Computed values

| compound | system | theory | remark | log10 of the equilibrium fractional coverage by the intact molecule, ignoring reactions (400 °C) |
|---|---|---|---|---|
| methylated a-SiO2 (SiOCH model) with 2.8 Si-CH3 and 1.4 OH per nm² | MoO2Cl2 adsorbed on a full inhibitor layer of acetylacetone (enol) (bound by Hacac + OH* → C5H7O2* + H2O; 0.7 per nm²), 1.45 nm² periodic slab, gas held at 10 Pa | transition-state theory on HSE06-D3(BJ)//r2SCAN+rVV10 | not checked against measurements; one patch of a glass that a learned potential made; the slab may have a lower form; with estimated vibrations | -8.4 |
| W(110) (clean surface) | MoCl5 adsorbed on a full inhibitor layer of 1-hexene (bound by BuCHCH2 → C6H11* + ½ H2; 3.4 per nm²), less one molecule per cell,, 1.48 nm² periodic slab, gas held at 10 Pa | transition-state theory on optB88-vdW//r2SCAN+rVV10 | not checked against measurements; with estimated vibrations | 0.0 |